| crystal | case | method | remark | result |
|---|---|---|---|---|
| amorphous form of InGaZnO₄ | O atom (bonded to 1 In, 1 Ga and 2 Zn; 3.50 Å from the defect) at interstitial H (charge -1; as a hydroxyl; nearest metals Ga at 2.4 Å, Ga at 2.5 Å, Zn at 2.8 Å, Ga at 2.9 Å and Ga at 3.1 Å) | HSE06 on r2SCAN geometries | such values missed their lab check; a learned potential made the glass; metals trap two of the electrons, and in HSE06 such forms are almost never as stable as charge +1 | oxygen-17 quadrupolar coupling C_Q -3.03 MHz |
| a-GaZnO (Ga:Zn = 2:1) | O atom (bonded to 2 Ga and 1 Zn at 1.84 to 2.02 Å), defect-free, melt-quenched sample 1 | r2SCAN with semicore states | such values missed their lab check; a learned potential made the glass | oxygen-17 quadrupolar coupling C_Q 5.06 MHz |
| amorphous indium gallium zinc oxide with an atomic ratio of In:Ga:Zn = 3:1:1 | O atom (bonded to 2 In, 1 Ga and 1 Zn at 1.85 to 2.23 Å), defect-free, melt-quenched sample 2 | HSE06 on r2SCAN geometries | such values missed their lab check; a learned potential made the glass | oxygen-17 quadrupolar coupling C_Q 3.04 MHz |
| amorphous In-Ga-Zn oxide (In:Ga:Zn = 3:1:2) | O atom (bonded to 2 In and 1 Ga; 3.03 Å from the defect) at an O vacancy (charge 0; the missing O was bonded to 4 In; nearest metals In at 1.7 Å, In at 2.1 Å, In at 2.2 Å, In at 2.4 Å and Ga at 3.4 Å) | LAK on r2SCAN geometries | such values missed their lab check; a learned potential made the glass; includes a lasting rearrangement of the glass | oxygen-17 quadrupolar coupling C_Q 4.16 MHz |
| amorphous indium gallium zinc oxide with an atomic ratio of In:Ga:Zn = 3:2:1 | O atom (bonded to 4 In; 3.26 Å from the defect) at interstitial H (charge -1; as H on metal; nearest metals In at 1.7 Å, Zn at 2.8 Å, In at 3.1 Å, Ga at 3.2 Å and Ga at 3.2 Å) | LAK on r2SCAN geometries | such values missed their lab check; a learned potential made the glass; usually not the lowest form at this charge | oxygen-17 quadrupolar coupling C_Q 1.38 MHz |
| amorphous form of Ga₂O₃ | O atom (bonded to 3 Ga at 1.85 to 1.98 Å) (the higher in coupling of 2 such), defect-free, melt-quenched sample 4 | DFT (r2SCAN) | such values missed their lab check; a learned potential made the glass | oxygen-17 quadrupolar coupling C_Q 6.68 MHz; quadrupole asymmetry parameter η 0.17 |
| amorphous In-Ga-Zn oxide (In:Ga:Zn = 5:1:3) | O atom (neighbours Zn at 1.98 Å (which has 4 O), In at 2.14 Å (5 O), In at 2.20 Å (5 O), In at 2.27 Å (6 O); 2.69 Å from the defect) at an O vacancy holding one H (charge +1; as H on metal; the missing O was bonded to 3 In and 1 Ga; nearest metals Ga at 1.8 Å, In at 2.2 Å, In at 2.3 Å, In at 2.3 Å and In at 3.4 Å) | DFT (r2SCAN) | such values missed their lab check; a learned potential made the glass | oxygen-17 quadrupolar coupling C_Q 2.84 MHz; quadrupole asymmetry parameter η 0.52 |
| amorphous In-Ga oxide (In:Ga = 2:1) | O atom (bonded to 2 In and 1 Ga at 1.89 to 2.16 Å), defect-free, quenched sample 2 | HSE06 on r2SCAN geometries | such values missed their lab check; a learned potential made the glass | oxygen-17 quadrupolar coupling C_Q 5.16 MHz |
| amorphous In-Ga oxide (In:Ga = 1:1) | O atom (bonded to 1 In and 2 Ga; 3.76 Å from the defect) at an O vacancy holding one H (charge +1; as H on metal; the missing O was bonded to 1 In and 3 Ga; nearest metals Ga at 1.8 Å, In at 2.0 Å, Ga at 2.5 Å, Ga at 2.7 Å and Ga at 3.0 Å) | DFT (r2SCAN) | such values missed their lab check; a learned potential made the glass | oxygen-17 quadrupolar coupling C_Q 5.20 MHz; quadrupole asymmetry parameter η 0.56 |
| amorphous indium gallium zinc oxide with an atomic ratio of In:Ga:Zn = 5:1:6 | O atom (neighbours Zn at 1.95 Å (which has 4 O), Zn at 1.98 Å (4 O), Zn at 1.99 Å (3 O), Zn at 2.00 Å (4 O); 2.34 Å from the defect) at an O vacancy (charge 0; the missing O was bonded to 1 In and 3 Zn; nearest metals In at 1.5 Å, Zn at 1.8 Å, Zn at 1.9 Å, Zn at 2.6 Å and Zn at 3.0 Å) | DFT (r2SCAN) | such values missed their lab check; a learned potential made the glass | oxygen-17 quadrupolar coupling C_Q -3.38 MHz; quadrupole asymmetry parameter η 0.65 |
| amorphous indium gallium zinc oxide with an atomic ratio of In:Ga:Zn = 1:1:2 | O atom (bonded to 1 In, 1 Ga and 2 Zn at 1.87 to 2.27 Å), defect-free, melt-quenched sample 1 | r2SCAN with semicore states | such values missed their lab check; a learned potential made the glass | oxygen-17 quadrupolar coupling C_Q -2.43 MHz |
| amorphous form of In₂O₃ | O atom (bonded to 4 In; 3.23 Å from the defect) at interstitial H (charge -1; as H on metal; nearest metals In at 1.7 Å, In at 2.0 Å, In at 3.0 Å, In at 3.1 Å and In at 3.1 Å) | DFT (r2SCAN) | such values missed their lab check; a learned potential made the glass; usually not the lowest form at this charge; includes a lasting rearrangement of the glass | oxygen-17 quadrupolar coupling C_Q 1.90 MHz; quadrupole asymmetry parameter η 0.62 |
| amorphous In-Zn oxide (In:Zn = 1:5) | O atom (bonded to 1 In and 3 Zn; 3.00 Å from the defect) at an O vacancy holding one H (charge -1; as H on metal; the missing O was bonded to 4 Zn; nearest metals Zn at 1.8 Å, Zn at 1.9 Å, Zn at 2.4 Å, Zn at 2.6 Å and Zn at 3.2 Å) | LAK on r2SCAN geometries | such values missed their lab check; a learned potential made the glass; it may ionize in a larger cell; metals trap two of the electrons, and in HSE06 such forms are almost never as stable as charge +1 | oxygen-17 quadrupolar coupling C_Q -1.07 MHz |
| amorphous In-Ga-Zn oxide (In:Ga:Zn = 2:1:1) | O atom (bonded to 3 In and 1 Ga; 3.41 Å from the defect) at an O vacancy holding one H (charge -1; as H on metal; the missing O was bonded to 3 In and 1 Zn; nearest metals Ga at 1.6 Å, In at 1.7 Å, In at 2.4 Å, Zn at 3.0 Å and In at 3.6 Å) | DFT (r2SCAN) | such values missed their lab check; a learned potential made the glass; metals trap two of the electrons, and in HSE06 such forms are almost never as stable as charge +1 | oxygen-17 quadrupolar coupling C_Q 1.83 MHz; quadrupole asymmetry parameter η 0.46 |
| amorphous indium gallium zinc oxide with an atomic ratio of In:Ga:Zn = 2:2:1 | O atom (bonded to 1 In, 1 Ga and 1 Zn at 1.84 to 2.05 Å) (the higher in coupling of 2 such), defect-free, melt-quenched sample 6 | DFT (r2SCAN) | such values missed their lab check; a learned potential made the glass | oxygen-17 quadrupolar coupling C_Q 5.44 MHz; quadrupole asymmetry parameter η 0.54 |
| amorphous indium gallium zinc oxide with an atomic ratio of In:Ga:Zn = 10:1:1 | O atom (bonded to 3 In and 1 Zn at 2.11 to 2.26 Å), defect-free, melt-quenched sample 3 | HSE06 on r2SCAN geometries | such values missed their lab check; a learned potential made the glass; the sign means little, as η is near 1 | oxygen-17 quadrupolar coupling C_Q -2.89 MHz |
| a-InZnO (In:Zn = 1:3) | O atom (bonded to 1 In and 3 Zn; 3.89 Å from the defect) at an O vacancy (charge 0; the missing O was bonded to 1 In and 3 Zn; nearest metals Zn at 1.7 Å, In at 1.9 Å, Zn at 1.9 Å, Zn at 2.2 Å and Zn at 3.0 Å) | DFT (r2SCAN) | such values missed their lab check; a learned potential made the glass; it may ionize in a larger cell | oxygen-17 quadrupolar coupling C_Q 2.66 MHz; quadrupole asymmetry parameter η 0.54 |
| amorphous In-Ga-Zn oxide (In:Ga:Zn = 1:3:6) | O atom (bonded to 1 Ga and 3 Zn at 1.92 to 2.09 Å), defect-free, quenched sample 2 | r2SCAN with semicore states | such values missed their lab check; a learned potential made the glass | oxygen-17 quadrupolar coupling C_Q -1.73 MHz |
| amorphous indium gallium zinc oxide with an atomic ratio of In:Ga:Zn = 4:2:3 | O atom (bonded to 2 In, 1 Ga and 1 Zn at 1.92 to 2.30 Å), defect-free, melt-quenched sample 4 | r2SCAN with semicore states | such values missed their lab check; a learned potential made the glass | oxygen-17 quadrupolar coupling C_Q 1.94 MHz |
| a-InGaO (In:Ga = 3:1) | O atom (bonded to 3 In and 1 Ga; 2.89 Å from the defect) at an O vacancy holding one H (charge -1; as H on metal; the missing O was bonded to 3 In and 1 Ga; nearest metals In at 2.0 Å, Ga at 2.1 Å, In at 2.5 Å, In at 3.3 Å and In at 3.6 Å) | LAK on r2SCAN geometries | such values missed their lab check; a learned potential made the glass; it may ionize in a larger cell; metals trap two of the electrons, and in HSE06 such forms are almost never as stable as charge +1; includes a lasting rearrangement of the glass; the sign means little, as η is near 1 | oxygen-17 quadrupolar coupling C_Q 2.57 MHz |
| a-InGaO (In:Ga = 1:2) | O atom (bonded to 3 Ga at 1.83 to 1.99 Å), defect-free, melt-quenched sample 2 | DFT (r2SCAN) | such values missed their lab check; a learned potential made the glass | oxygen-17 quadrupolar coupling C_Q 5.33 MHz; quadrupole asymmetry parameter η 0.26 |
| a-InZnO (In:Zn = 1:1) | O atom (bonded to 4 Zn; to 1 In and 3 Zn without the defect; 2.19 Å from the defect) at interstitial H (charge -1; as a hydroxyl; nearest metals In at 2.6 Å, Zn at 2.6 Å, In at 2.6 Å, Zn at 2.7 Å and In at 2.9 Å) | DFT (r2SCAN) | such values missed their lab check; a learned potential made the glass; it may ionize in a larger cell; metals trap two of the electrons, and in HSE06 such forms are almost never as stable as charge +1 | oxygen-17 quadrupolar coupling C_Q -1.08 MHz; quadrupole asymmetry parameter η 0.87 |
| amorphous indium gallium zinc oxide with an atomic ratio of In:Ga:Zn = 1:2:1 | O atom (bonded to 1 In and 2 Ga at 1.88 to 2.11 Å), defect-free, melt-quenched sample 2 | HSE06 on r2SCAN geometries | such values missed their lab check; a learned potential made the glass | oxygen-17 quadrupolar coupling C_Q 4.45 MHz |